Formula & Symmetry & Functional & Unscreened Drude plasma energy [eV] & Lowest principal unscreened plasma frequency [eV] & Lowest bulk plasmon energy [eV] & Solar absorptance of an opaque sample [%] & T$_{lum}$ (film thickness 10 nm) [%] & Spectral width of the hyperbolic regime [eV] \\
\hline
Zr$_{5}$ZnSi$_{3}$ & P6$_{3}$/mcm & DFT-r2SCAN & 3.07 & 2.04 & 17.09 & 47 & 24 & 0.00 \\
YTa$_{6}$C$_{3}$S$_{6}$ & C2/m & DFT-r2SCAN & 3.86 & 1.02 & 21.42 & 54 & 50 & 1.05 \\